Relaxed structures from a DFT study of interstitial Ge near the interface of HfO2/SiO2 on Si0.75Ge0.25(001) strained to Si

They can include metastable forms and reference structures, such as a clean host or a free molecule. Learned potentials proposed many of the starting structures, and made any amorphous part.

A periodic cell (Ge23H4Hf33O130Si100, charge +1, net moment 1 μB), relaxed in r2SCAN:
290
Lattice="10.8885 0 0 0 10.8885 0 1.0626 -0.3853 38.1647" pbc="T T T"
O 2.657 8.239 0.021
Si 3.877 9.35 0.025
O 2.795 2.765 0.103
O 8.243 8.134 0.124
Si 4.009 3.848 0.228
Si 9.426 9.246 0.214
Si 1.546 1.748 0.326
Si 1.805 6.915 0.406
Si 7.143 6.967 0.361
Si 7.47 1.788 0.481
Si 9.096 3.569 0.488
Ge 2.774 0.028 1.489
Ge 5.465 8.207 1.494
Si 8.461 0.032 1.645
Si 5.63 2.743 1.607
Si 0.112 8.078 1.575
Si 3.012 5.441 1.696
Ge 8.225 5.376 1.734
Ge 10.896 2.738 1.776
Si 4.23 1.338 2.907
Si 1.464 9.495 2.945
Ge 6.92 9.577 2.907
Ge 1.495 4.162 3.03
Si 9.693 6.753 3.009
Si 6.853 4.068 3.132
Si 4.287 6.824 3.065
Si 9.71 1.274 3.179
Si 5.55 0.012 4.359
Ge 2.878 2.686 4.374
Si 8.289 2.697 4.433
Ge 8.291 8.147 4.359
Si 2.856 8.186 4.357
Si 0.13 5.475 4.458
Si 5.586 5.473 4.491
Si 0.21 10.817 4.462
Si 6.915 1.341 5.738
Si 1.512 6.835 5.742
Si 1.53 1.332 5.813
Si 4.203 4.092 5.764
Si 9.672 4.068 5.796
Si 6.965 6.807 5.834
Si 4.226 9.528 5.762
Si 9.674 9.5 5.755
Ge 8.3 -0.015 7.139
Ge 5.559 2.704 7.14
Si 2.914 0.017 7.176
Si 11.045 2.708 7.171
Ge 2.85 5.461 7.162
Si 8.349 5.455 7.181
Ge 11.008 8.131 7.165
Si 5.592 8.178 7.176
Si 9.681 1.349 8.527
Ge 6.945 4.098 8.542
Si 4.259 6.799 8.546
Ge 1.513 9.543 8.54
Si 4.243 1.356 8.584
Si 1.492 4.085 8.551
Si 9.671 6.782 8.599
Si 6.955 9.516 8.563
Si 5.643 0.015 9.94
Si 10.985 -0.017 9.92
Si 2.902 2.777 9.908
Ge 8.309 2.682 9.964
Si 11.047 5.433 9.956
Si 5.581 5.451 9.955
Ge 2.908 8.155 9.967
Si 8.312 8.168 9.951
Si 1.507 1.376 11.133
Si 9.657 4.098 11.29
Si 1.514 6.789 11.336
Si 6.939 6.811 11.293
Si 4.327 9.542 11.289
Si 6.955 1.324 11.406
Si 4.263 4.096 11.366
Si 9.648 9.526 11.36
Ge 2.912 0.088 12.523
Ge 11.018 2.642 12.562
Si 2.935 5.519 12.715
Ge 8.289 5.457 12.713
Si 11.052 8.167 12.693
Si 8.295 -0.04 12.812
Si 5.619 2.718 12.775
Ge 5.642 8.175 12.765
Ge 1.524 4.058 13.894
Si 1.603 9.578 13.889
Si 4.247 1.313 14.082
Si 9.732 1.3 14.076
Si 9.705 6.833 14.086
Si 6.943 4.082 14.179
Si 4.196 6.894 14.199
Ge 6.998 9.507 14.363
Si 2.608 2.494 15.249
Si 10.885 5.2 15.247
Si 0.511 0.163 15.324
Si 8.679 2.949 15.34
Si 3.22 8.755 15.369
Si 5.018 10.406 15.414
Si 5.803 5.744 15.473
Si 8.227 7.817 15.65
O 1.531 1.369 15.749
O 9.782 4.089 15.798
O 7.033 6.736 15.887
H 0.771 5.814 16.345
O 3.054 3.298 16.581
O 8.161 2.171 16.675
O 11.163 10.233 16.726
H 5.258 -0.047 16.819
O 2.444 8.636 16.835
O 5.088 5.408 16.893
O 8.878 8.052 17.137
Si 1.252 9.352 17.705
O 6.48 3.558 18.036
Si 2.591 3.365 18.134
Si 7.855 2.71 18.176
O 1.067 3.962 18.233
O 10.023 5.89 18.165
Si 5.312 4.646 18.298
Si 9.771 7.477 18.382
O 11.2 8.233 18.391
O 2.686 1.878 18.732
O 9.231 3.45 18.654
O 3.827 4.198 18.807
Si 10.504 4.474 18.822
O 1.948 10.253 18.85
O 7.433 1.502 19.134
O 5.953 5.569 19.462
Si 2.071 0.748 19.695
O 8.996 7.723 19.808
O 0.578 1.283 20.061
O 6.685 10.065 20.148
Si 7.543 0.543 20.42
O 10.74 4.726 20.387
O 9.142 0.264 20.588
O 2.943 0.564 21.036
Si 6.412 5.187 20.975
Si 10.399 1.034 21.225
O 7.857 4.529 21.231
Si 9.216 7.989 21.4
Hf 6.024 8.798 21.486
O 5.315 4.151 21.607
O 6.415 6.66 21.676
O 10.398 8.947 21.732
O 7.098 1.212 21.811
O 3.282 5.751 21.833
Hf 9.736 4.461 22.004
O 4.173 8.226 22.048
O 10.046 2.417 22.069
O 7.883 8.576 22.233
O 2.882 3.136 22.331
O 9.346 6.579 22.252
O 1.576 7.69 22.316
Si 3.919 4.359 22.363
O 11.047 0.275 22.504
Si 3.04 7.179 22.537
O 5.409 10.282 22.74
Hf 3.177 1.028 22.948
O 11.319 4.809 23.309
Hf 0.717 9.229 23.284
Hf 7.608 6.639 23.508
O 2.606 9.952 23.452
Hf 6.605 0.849 23.699
O 4.929 1.958 23.746
O 1.618 1.806 23.895
O 3.87 4.593 24.021
O 6.498 5.007 23.991
Hf 10.462 1.537 24.13
O 8.887 4.861 24.118
O 8.436 1.98 24.174
O 3.374 7.202 24.212
O 5.906 7.614 24.207
Hf 1.871 3.823 24.337
Hf 4.464 9.192 24.291
O 11.488 7.828 24.823
Hf 10.461 6.03 24.899
O 10.67 10.599 24.903
O 8.761 7.449 24.958
O 6.256 10.145 25.049
O 3.749 0.331 25.218
Hf 7.529 3.605 25.18
Hf 5.067 5.921 25.155
O 11.033 3.071 25.426
O 1.413 5.479 25.626
O 6.608 1.671 25.709
Hf 4.569 2.203 25.876
O 2.744 3.012 26.069
O 5.614 4.01 26.108
Hf 2.185 7.317 26.17
O 3.746 8.77 26.19
O 6.731 6.275 26.498
O 3.791 6.028 26.679
O 8.643 9.762 26.692
O 9.829 5.999 26.777
Hf 6.865 -0.241 26.908
O 1.494 0.777 27.027
Hf 8.341 7.578 26.954
O 1.317 9.123 27.03
Hf 10.562 10.421 26.953
O 8.025 3.762 27.07
Hf 3.061 10.475 27.062
O 9.959 1.452 27.191
Hf 0.981 2.721 27.327
O 4.715 0.906 27.516
O 6.516 8.829 27.714
Hf 6.546 4.926 28.071
O 1.967 6.901 28.225
O 10.014 7.941 28.198
O 7.295 1.131 28.353
O 10.423 3.917 28.365
Hf 8.908 2.499 28.523
O 2.274 3.814 28.494
O 4.934 3.695 28.657
Hf 3.419 5.491 28.663
O 8.071 6.162 28.72
Hf 10.008 5.861 28.926
O 5.262 6.42 29.023
O 2.842 9.683 29.02
O 10.665 10.335 29.041
Hf 0.881 8.514 29.137
Hf 5.628 1.88 29.365
O 0.969 1.884 29.512
Hf 5.814 8.361 29.545
O 7.336 3.461 29.562
O 5.427 10.49 29.831
O 3.753 1.509 30.061
O 11.138 6.951 30.292
O 9.319 1.882 30.424
Hf 2.395 2.995 30.369
O 7.469 8.256 30.464
O 2.919 5.179 30.556
Hf 10.94 0.506 30.737
Hf 3.612 10.38 30.68
O 9.595 4.681 30.905
O 1.018 9.38 31.04
O 4.49 8.493 31.12
O 5.904 2.458 31.403
Hf 7.984 3.228 31.54
O 1.97 0.895 31.763
O 1.115 3.706 31.836
Si 7.807 8.413 32.037
Si 10.637 4.527 32.123
O 3.58 3.428 32.2
O 7.063 4.896 32.157
O 9.268 7.867 32.317
Hf 11.262 7.899 32.31
O 9.938 0.096 32.439
O 7.525 9.946 32.45
Hf 2.591 5.235 32.628
O 2.473 7.269 32.575
Si 4.874 2.602 32.663
O 7.868 1.708 32.8
O 11.305 5.837 32.788
O 6.612 7.556 32.823
O 3.198 9.849 32.839
Si 8.46 0.24 33.073
Si 2.763 0.487 33.146
O 4.27 1.137 33.053
O 4.783 5.996 33.129
Hf 4.214 8.042 33.11
O 9.795 3.608 33.213
Si 6.441 5.928 33.193
O 5.46 3.324 34.01
O 11.224 8.748 34.113
O 1.934 0.761 34.469
O 2.506 5.174 34.606
O 7.306 5.762 34.568
O 8.291 0.05 34.698
H 5.159 9.235 34.656
Si 10.014 3.424 34.866
O 11.535 2.88 35.21
O 3.527 7.551 35.212
O 8.819 2.5 35.416
O 9.718 4.901 35.437
O 9.292 7.451 35.398
O 3.501 2.514 35.495
Si 5.124 2.786 35.524
Si 10.784 8.134 35.523
Si 1.966 1.945 35.579
Si 8.546 6.026 35.583
Si 7.827 1.235 35.691
O 6.217 1.57 35.663
Si 2.449 6.364 35.677
O 11.857 6.976 35.881
Ge 5.363 8.085 35.872
O 5.423 3.774 36.799
O 10.82 9.18 36.802
O 1.828 1.26 37.043
O 7.89 5.923 37.071
O 8.124 0.749 37.2
O 2.745 5.73 37.152
H 10.683 3.614 37.345

A periodic cell (Ge23H4Hf33O130Si100), relaxed in r2SCAN:
290
Lattice="10.8885 0 0 0 10.8885 0 1.0626 -0.3853 38.1647" pbc="T T T"
O 2.657 8.219 0
O 2.8 2.754 0.085
O 8.243 8.126 0.107
Si 3.877 9.326 0.056
Si 4.013 3.837 0.242
Si 9.429 9.234 0.23
Si 1.55 1.739 0.336
Si 1.804 6.901 0.42
Si 7.146 6.958 0.374
Si 7.475 1.779 0.498
Si 9.097 3.558 0.501
Ge 2.775 0.021 1.484
Ge 5.471 8.188 1.499
Si 5.632 2.732 1.612
Si 0.113 8.064 1.58
Si 8.465 0.02 1.65
Si 3.014 5.428 1.7
Ge 8.227 5.371 1.735
Ge 10.902 2.727 1.774
Si 4.233 1.325 2.918
Si 1.47 9.482 2.949
Ge 6.923 9.566 2.92
Ge 1.496 4.15 3.042
Si 9.695 6.741 3.025
Si 6.858 4.058 3.136
Si 4.289 6.81 3.075
Si 9.717 1.263 3.183
Si 5.554 0.001 4.357
Ge 2.879 2.674 4.369
Si 8.294 2.686 4.431
Ge 8.294 8.135 4.358
Si 2.861 8.175 4.359
Si 0.138 5.468 4.458
Si 5.591 5.461 4.494
Si 0.214 10.806 4.462
Si 6.919 1.332 5.742
Si 1.535 1.321 5.817
Si 4.204 4.08 5.769
Si 9.678 4.058 5.798
Si 1.515 6.827 5.751
Si 6.969 6.796 5.84
Si 4.231 9.518 5.767
Si 9.676 9.489 5.759
Ge 8.305 -0.022 7.133
Ge 5.562 2.694 7.133
Si 2.918 0.007 7.175
Si 11.049 2.697 7.168
Si 8.355 5.445 7.179
Ge 2.855 5.452 7.156
Ge 11.012 8.122 7.161
Si 5.595 8.167 7.175
Si 9.685 1.339 8.531
Ge 6.948 4.088 8.543
Ge 1.516 9.534 8.544
Si 4.248 1.347 8.584
Si 1.497 4.077 8.55
Si 4.261 6.789 8.55
Si 9.676 6.773 8.6
Si 6.96 9.508 8.562
Si 5.648 0.006 9.935
Si 10.991 -0.025 9.914
Si 2.906 2.769 9.903
Si 5.585 5.442 9.947
Si 8.316 8.159 9.946
Ge 8.313 2.674 9.954
Si 11.052 5.423 9.953
Ge 2.911 8.146 9.96
Si 1.51 1.37 11.134
Si 9.66 4.088 11.29
Si 1.518 6.779 11.336
Si 6.942 6.802 11.291
Si 4.329 9.535 11.289
Si 6.96 1.317 11.403
Si 4.267 4.088 11.363
Si 9.653 9.518 11.358
Ge 2.917 0.082 12.512
Ge 11.02 2.636 12.551
Si 2.94 5.51 12.711
Ge 8.294 5.451 12.7
Si 11.057 8.159 12.688
Si 8.3 -0.047 12.806
Si 5.623 2.709 12.768
Ge 5.644 8.166 12.754
Ge 1.53 4.046 13.893
Si 1.609 9.573 13.887
Si 4.251 1.305 14.078
Si 9.736 1.294 14.075
Si 9.708 6.826 14.083
Si 6.949 4.076 14.171
Si 4.204 6.884 14.198
Ge 7.002 9.497 14.357
Si 2.615 2.482 15.24
Si 10.887 5.191 15.236
Si 0.517 0.158 15.315
Si 8.682 2.946 15.329
Si 3.228 8.746 15.36
Si 5.021 10.394 15.404
Si 5.812 5.735 15.462
Si 8.229 7.81 15.64
O 1.54 1.36 15.757
O 9.784 4.083 15.806
O 7.037 6.728 15.897
H 0.767 5.803 16.34
O 3.062 3.284 16.581
O 8.161 2.173 16.674
O 11.166 10.231 16.727
H 5.255 -0.06 16.812
O 2.452 8.632 16.835
O 5.103 5.389 16.891
O 8.88 8.044 17.137
Si 1.258 9.348 17.695
Si 2.598 3.358 18.129
O 6.482 3.54 18.071
Si 7.864 2.7 18.174
O 1.074 3.954 18.239
O 10.029 5.886 18.178
Si 5.316 4.637 18.296
Si 9.776 7.475 18.375
O 11.205 8.232 18.393
O 2.69 1.876 18.744
O 9.237 3.442 18.663
O 3.83 4.192 18.809
Si 10.51 4.467 18.819
O 1.95 10.245 18.853
O 7.46 1.483 19.133
O 5.951 5.565 19.467
Si 2.073 0.739 19.693
O 9.006 7.721 19.811
O 0.579 1.272 20.067
O 6.69 10.058 20.158
Si 7.551 0.536 20.425
O 10.745 4.712 20.39
O 9.146 0.248 20.616
O 2.942 0.556 21.04
Si 6.414 5.178 20.975
Si 10.407 1.023 21.234
O 7.86 4.522 21.24
Si 9.222 7.98 21.402
Hf 6.029 8.786 21.488
O 5.318 4.143 21.614
O 6.416 6.649 21.683
O 7.095 1.209 21.814
O 3.286 5.744 21.841
O 10.4 8.938 21.751
Hf 9.743 4.452 22.003
O 10.054 2.407 22.08
O 4.178 8.218 22.057
O 7.887 8.563 22.237
O 2.885 3.129 22.338
O 9.352 6.569 22.256
O 1.581 7.682 22.326
Si 3.923 4.351 22.369
O 11.061 0.267 22.513
Si 3.045 7.171 22.546
O 5.419 10.269 22.746
Hf 3.178 1.019 22.949
O 11.323 4.799 23.317
Hf 0.723 9.222 23.295
Hf 7.614 6.627 23.511
O 2.614 9.944 23.46
Hf 6.609 0.841 23.702
O 4.931 1.946 23.75
O 1.625 1.798 23.904
O 3.875 4.585 24.027
O 6.502 4.997 23.998
Hf 10.468 1.529 24.138
O 8.892 4.853 24.127
O 8.441 1.969 24.181
O 3.38 7.194 24.22
O 5.912 7.604 24.215
Hf 1.876 3.815 24.345
Hf 4.471 9.183 24.298
O 11.493 7.82 24.833
Hf 10.465 6.021 24.906
O 10.676 10.591 24.911
O 8.763 7.44 24.964
O 6.262 10.137 25.057
O 3.755 0.32 25.229
Hf 7.534 3.596 25.187
Hf 5.073 5.912 25.163
O 11.04 3.062 25.435
O 1.418 5.471 25.632
O 6.612 1.663 25.713
Hf 4.573 2.19 25.882
O 2.751 3.003 26.076
O 5.619 4 26.114
Hf 2.191 7.308 26.179
O 3.753 8.76 26.198
O 6.736 6.267 26.506
O 3.797 6.018 26.685
O 8.648 9.753 26.701
O 9.835 5.993 26.784
Hf 6.868 -0.25 26.918
O 1.502 0.767 27.035
Hf 8.346 7.57 26.962
O 1.325 9.114 27.04
Hf 10.567 10.411 26.964
O 8.031 3.754 27.075
Hf 3.068 10.464 27.075
O 9.965 1.442 27.2
Hf 0.989 2.711 27.339
O 4.724 0.896 27.523
O 6.518 8.823 27.726
Hf 6.553 4.918 28.081
O 1.977 6.894 28.232
O 10.02 7.935 28.204
O 7.302 1.126 28.358
O 10.43 3.91 28.37
Hf 8.915 2.493 28.533
O 2.283 3.805 28.5
O 4.942 3.689 28.665
Hf 3.428 5.482 28.673
O 8.079 6.156 28.726
Hf 10.016 5.854 28.937
O 5.269 6.414 29.031
O 2.853 9.673 29.033
O 10.672 10.328 29.048
Hf 0.888 8.507 29.148
Hf 5.635 1.871 29.378
O 0.975 1.878 29.513
O 7.346 3.457 29.569
Hf 5.817 8.355 29.563
O 5.438 10.489 29.84
O 3.758 1.503 30.065
O 11.149 6.942 30.294
O 9.328 1.877 30.43
Hf 2.401 2.989 30.381
O 7.478 8.248 30.47
O 2.925 5.169 30.561
Hf 10.948 0.5 30.747
Hf 3.624 10.372 30.696
O 9.604 4.679 30.908
O 1.018 9.375 31.047
O 4.506 8.496 31.141
O 5.909 2.455 31.409
Hf 7.991 3.228 31.552
O 1.974 0.894 31.765
O 1.119 3.7 31.841
Si 7.818 8.405 32.044
Si 10.644 4.524 32.13
O 3.586 3.421 32.206
O 7.065 4.894 32.159
O 9.281 7.86 32.314
Hf 11.276 7.896 32.33
O 9.947 0.096 32.446
O 7.539 9.94 32.452
Hf 2.603 5.235 32.641
O 2.483 7.267 32.583
Si 4.879 2.595 32.672
O 7.873 1.7 32.797
O 11.315 5.834 32.791
O 6.625 7.551 32.831
O 3.187 9.842 32.84
O 4.274 1.123 33.043
Si 8.467 0.236 33.081
O 4.789 5.993 33.13
Si 2.763 0.481 33.152
O 9.795 3.607 33.215
Si 6.447 5.924 33.203
Hf 4.222 8.041 33.155
O 5.466 3.314 34.015
O 11.222 8.748 34.123
O 1.933 0.76 34.469
O 2.514 5.17 34.611
O 7.311 5.748 34.572
O 8.294 0.047 34.703
H 5.105 9.291 34.673
Si 10.017 3.421 34.875
O 11.54 2.877 35.204
O 3.517 7.55 35.212
O 8.819 2.495 35.408
O 9.721 4.899 35.438
O 9.29 7.447 35.392
O 3.505 2.507 35.484
Si 5.128 2.78 35.537
Si 10.781 8.128 35.536
Si 1.97 1.941 35.587
Si 8.546 6.022 35.595
Si 7.831 1.229 35.704
O 6.22 1.56 35.662
Si 2.448 6.359 35.689
O 11.85 6.96 35.869
Ge 5.373 8.129 35.879
O 5.429 3.767 36.804
O 10.827 9.17 36.81
O 1.832 1.252 37.043
O 7.887 5.919 37.075
O 8.132 0.745 37.206
O 2.736 5.718 37.157
H 10.67 3.587 37.347

A periodic cell (Ge23H4Hf33O130Si100, charge +2, net moment 2 μB), relaxed in r2SCAN:
290
Lattice="10.8885 0 0 0 10.8885 0 1.0626 -0.3853 38.1647" pbc="T T T"
O 2.813 2.759 0.102
O 8.264 8.146 0.125
Si 4.021 3.854 0.223
Si 9.441 9.269 0.199
Si 1.548 1.764 0.33
Si 1.891 7.007 0.375
Si 7.175 6.973 0.378
Si 3.949 9.378 0.379
Si 7.475 1.799 0.48
Si 9.106 3.579 0.482
Si 0.169 8.133 1.548
Ge 2.741 0.083 1.597
Si 8.484 0.052 1.638
Si 5.645 2.764 1.61
Ge 5.552 8.165 1.625
Ge 8.257 5.388 1.737
Si 3.045 5.485 1.671
Ge 10.912 2.764 1.773
Si 4.263 1.377 2.952
Ge 1.52 4.199 3.014
Si 9.747 6.776 2.988
Si 1.463 9.509 3.006
Ge 6.981 9.613 2.962
Si 6.875 4.084 3.138
Si 4.3 6.803 3.125
Si 9.731 1.292 3.179
Si 5.579 0.035 4.385
Ge 2.897 2.729 4.38
Si 8.311 2.712 4.435
Si 2.877 8.196 4.39
Ge 8.35 8.158 4.367
Si 0.212 -0.043 4.494
Si 0.161 5.499 4.454
Si 5.619 5.468 4.526
Si 1.553 1.362 5.82
Si 6.943 1.364 5.758
Si 4.224 4.104 5.795
Si 9.698 4.088 5.792
Si 1.53 6.846 5.765
Si 7.002 6.825 5.839
Si 4.252 9.545 5.78
Si 9.696 9.516 5.785
Si 2.935 0.039 7.183
Ge 8.317 0.001 7.157
Ge 5.582 2.715 7.16
Si 11.065 2.73 7.177
Ge 2.871 5.477 7.181
Si 8.377 5.47 7.186
Ge 11.033 8.146 7.185
Si 5.622 8.193 7.183
Si 9.704 1.367 8.534
Ge 1.538 9.563 8.55
Si 4.263 1.368 8.597
Si 1.511 4.1 8.562
Ge 6.969 4.117 8.55
Si 4.285 6.816 8.554
Si 9.692 6.796 8.609
Si 6.974 9.531 8.576
Si 11.005 -0.001 9.93
Si 2.921 2.791 9.918
Si 5.661 0.027 9.952
Ge 8.329 2.696 9.973
Si 11.068 5.448 9.966
Si 5.603 5.466 9.966
Ge 2.931 8.172 9.975
Si 8.332 8.181 9.959
Si 1.528 1.389 11.14
Si 9.676 4.112 11.295
Si 1.534 6.804 11.341
Si 6.959 6.827 11.3
Si 4.347 9.553 11.298
Si 6.973 1.338 11.413
Si 4.282 4.108 11.372
Si 9.666 9.539 11.366
Ge 2.928 0.1 12.536
Ge 11.036 2.654 12.571
Si 2.953 5.532 12.72
Ge 8.307 5.47 12.724
Si 11.069 8.178 12.7
Si 8.311 -0.03 12.818
Si 5.636 2.73 12.783
Ge 5.661 8.188 12.777
Ge 1.54 4.074 13.896
Si 1.62 9.586 13.893
Si 4.265 1.325 14.09
Si 9.749 1.309 14.076
Si 9.723 6.845 14.092
Si 6.96 4.095 14.181
Si 4.21 6.906 14.201
Ge 7.012 9.522 14.371
Si 0.525 0.17 15.332
Si 2.618 2.504 15.254
Si 8.696 2.96 15.343
Si 10.904 5.212 15.26
Si 3.233 8.763 15.378
Si 5.033 10.419 15.428
Si 5.816 5.753 15.477
O 1.543 1.378 15.75
Si 8.239 7.827 15.656
O 9.801 4.097 15.801
O 7.045 6.746 15.888
H 0.792 5.824 16.356
O 3.06 3.312 16.581
O 8.169 2.177 16.669
O 11.174 10.233 16.726
H 5.278 -0.035 16.832
O 2.451 8.632 16.836
O 5.093 5.414 16.891
O 8.888 8.062 17.14
Si 1.26 9.349 17.707
O 6.479 3.557 18.028
Si 2.594 3.371 18.136
Si 7.855 2.712 18.171
O 1.068 3.964 18.231
O 10.026 5.892 18.156
Si 5.313 4.646 18.294
Si 9.777 7.477 18.383
O 11.206 8.233 18.395
O 2.691 1.881 18.723
O 9.23 3.452 18.652
O 3.829 4.204 18.807
Si 10.504 4.476 18.817
O 1.958 10.252 18.846
O 7.434 1.497 19.119
O 5.956 5.569 19.457
Si 2.076 0.75 19.685
O 8.994 7.715 19.805
O 0.58 1.283 20.047
O 6.687 10.057 20.129
Si 7.546 0.535 20.401
O 10.737 4.73 20.382
O 9.145 0.257 20.571
O 2.945 0.564 21.026
Si 6.404 5.18 20.97
Si 10.401 1.028 21.207
O 7.849 4.524 21.231
Si 9.209 7.982 21.396
Hf 6.019 8.792 21.464
O 5.306 4.142 21.597
O 6.401 6.651 21.674
O 10.386 8.944 21.73
O 7.098 1.205 21.792
O 3.277 5.743 21.826
Hf 9.729 4.455 21.993
O 10.042 2.41 22.056
O 4.172 8.219 22.061
O 7.87 8.567 22.223
O 2.867 3.131 22.323
O 9.34 6.573 22.251
O 1.571 7.685 22.305
Si 3.911 4.349 22.353
O 11.053 0.271 22.487
Si 3.032 7.169 22.532
O 5.405 10.275 22.718
Hf 3.166 1.022 22.937
O 11.311 4.806 23.302
Hf 0.712 9.223 23.272
O 2.6 9.947 23.443
Hf 7.595 6.626 23.496
Hf 6.595 0.846 23.673
O 4.921 1.954 23.728
O 1.609 1.802 23.891
O 3.863 4.579 24.015
O 6.487 4.994 23.988
Hf 10.453 1.53 24.107
O 8.878 4.853 24.11
O 8.427 1.975 24.162
O 3.362 7.187 24.208
O 5.897 7.6 24.21
Hf 1.862 3.818 24.324
Hf 4.461 9.179 24.268
O 11.481 7.819 24.812
Hf 10.453 6.023 24.883
O 8.752 7.442 24.945
O 10.655 10.593 24.888
O 6.25 10.14 25.022
Hf 5.055 5.91 25.147
O 3.741 0.331 25.203
Hf 7.527 3.597 25.17
O 11.017 3.065 25.413
O 1.399 5.471 25.623
O 6.598 1.663 25.695
Hf 4.557 2.202 25.854
O 2.731 3.006 26.062
O 5.608 4.001 26.109
Hf 2.177 7.31 26.156
O 3.733 8.766 26.173
O 6.722 6.265 26.492
O 3.782 6.015 26.678
O 8.634 9.749 26.682
O 9.807 5.982 26.763
Hf 6.863 -0.236 26.871
Hf 8.33 7.567 26.93
Hf 10.552 10.412 26.934
O 1.474 0.772 27.011
O 1.302 9.113 27.017
Hf 3.047 10.476 27.033
O 8.013 3.747 27.069
O 9.942 1.441 27.184
Hf 0.961 2.715 27.301
O 4.697 0.91 27.505
O 6.485 8.83 27.668
Hf 6.53 4.913 28.056
O 1.965 6.899 28.223
O 10.003 7.923 28.182
O 7.276 1.117 28.343
O 10.408 3.897 28.359
Hf 8.892 2.483 28.515
O 2.249 3.809 28.486
O 4.911 3.693 28.654
Hf 3.407 5.483 28.656
O 8.051 6.15 28.717
Hf 9.985 5.842 28.902
O 5.25 6.413 29.015
O 2.804 9.705 28.998
O 10.647 10.318 29.034
Hf 0.863 8.497 29.117
Hf 5.61 1.875 29.343
O 0.952 1.859 29.521
Hf 5.805 8.365 29.486
O 7.311 3.437 29.559
O 5.4 10.479 29.823
O 3.734 1.502 30.051
Hf 2.377 2.979 30.345
O 11.109 6.927 30.278
O 9.297 1.852 30.422
O 7.467 8.309 30.407
O 2.906 5.153 30.561
Hf 3.579 10.383 30.648
Hf 10.917 0.476 30.729
O 9.559 4.643 30.893
O 4.414 8.454 31.022
O 1.001 9.345 31.035
O 5.876 2.451 31.398
Hf 7.961 3.178 31.531
O 1.973 0.828 31.767
O 1.084 3.674 31.822
Si 7.773 8.398 31.989
Si 10.597 4.486 32.108
O 3.544 3.391 32.21
O 7.082 4.848 32.221
O 9.217 7.824 32.298
Hf 11.208 7.857 32.274
O 9.901 0.043 32.425
O 2.424 7.207 32.525
O 7.48 9.904 32.48
Hf 2.525 5.172 32.615
Si 4.854 2.583 32.664
O 6.549 7.512 32.702
O 7.835 1.664 32.794
O 11.258 5.797 32.779
O 3.245 9.814 32.883
Hf 4.165 7.98 32.951
Si 8.431 0.201 33.077
O 4.264 1.116 33.069
Si 2.766 0.454 33.156
O 9.773 3.557 33.203
Si 6.408 5.911 33.175
O 4.752 5.955 33.156
O 5.442 3.304 34.011
O 11.21 8.696 34.092
O 1.922 0.745 34.469
O 2.417 5.103 34.61
O 7.177 5.882 34.624
O 8.276 0.03 34.707
Si 9.971 3.404 34.858
O 11.494 2.858 35.22
O 3.433 7.462 35.172
O 8.777 2.488 35.416
O 9.626 4.893 35.39
O 9.238 7.467 35.388
O 3.476 2.509 35.497
Si 5.102 2.766 35.523
Si 10.739 8.124 35.507
Si 1.941 1.932 35.578
Si 8.493 6.045 35.585
Si 7.8 1.212 35.697
O 6.185 1.538 35.67
Si 2.331 6.287 35.672
Ge 5.174 7.725 35.779
O 11.762 6.921 35.891
O 5.417 3.77 36.785
O 10.813 9.18 36.775
O 1.829 1.247 37.048
O 7.859 5.96 37.084
O 8.107 0.746 37.21
O 2.73 5.768 37.161
H 5.562 9.522 37.232
H 10.68 3.638 37.337
O 3.885 7.896 38.011
